crystal	space group	system	functional	remark	substitution energy [eV]
orthorhombic CuIr₃Hf₄	No. 25	Zn_Cu defect, 1 in 4	PBEsol	-	-0.02
monoclinic ordered MgSe₀.₅Te₀.₅	No. 8	Sb_Se defect (site 2 of 2), 1 in 12	LDA	doubtful: it includes the strain energy of another functional's geometry	3.26
cubic AlCoMn₂	No. 216	Li_Mn defect (next to 4 Co and 4 Mn), 1 in 16	vdW-DF-C09	doubtful: it includes the strain energy of another functional's geometry	-0.32
spinel magnesium orthogermanate	-	Pb_Ge defect, 1 in 8	HSE06	-	3.48
orthorhombic ordered Mg₀.₅Zn₀.₅O	No. 26	P_O defect (next to 3 Mg and 1 Zn), 1 in 16	r²SCAN	-	7.07
chalcopyrite copper indium telluride	-	Rh_Cu defect, 1 in 8	r²SCAN+D3(BJ)-ATM	doubtful	0.98
tetragonal AgKSe	No. 129	Pb_Ag defect, 1 in 8	HSE06	doubtful: it includes the strain energy of another functional's geometry	1.67
monoclinic GaIn₅As₂Sb₄	No. 6	Ge_Sb defect (site 4 of 4), 1 in 8	PBEsol	-	0.32
monoclinic ordered Hf₀.₅Ti₀.₅Te₂	No. 10	Ta_Hf defect, 1 in 4	HSE06+D3(BJ)	-	1.83
tetragonal Al₅Cu	No. 123	Si_Al defect (site 1 of 3), 1 in 20	HSE06	doubtful: it includes the strain energy of another functional's geometry	0.58
chalcopyrite silver indium selenide	No. 122	Al_In defect, 1 in 8	r²SCAN	-	-0.78
A15 PdV₃	No. 223	Ca_V defect, 1 in 24	HSE06	-	2.84
monoclinic Na₃B₂₀	No. 10	F_B defect (site 2 of 6), 1 in 40	HSE06	-	0.77
monoclinic Cu₆Ni₅Rh	No. 10	Al_Ni defect (next to 8 Cu and 4 Ni), 1 in 10	MACE-MPA-0 (machine-learned potential)	-	-1.51
tetragonal GaZn₂La₃	No. 123	Ag_Zn defect, 1 in 8	AM05	doubtful: it includes the strain energy of another functional's geometry	0.12
tetragonal silver aluminum telluride (AgAlTe₂)	No. 122	Mo_Al defect, 1 in 8	r²SCAN+rVV10	-	3.14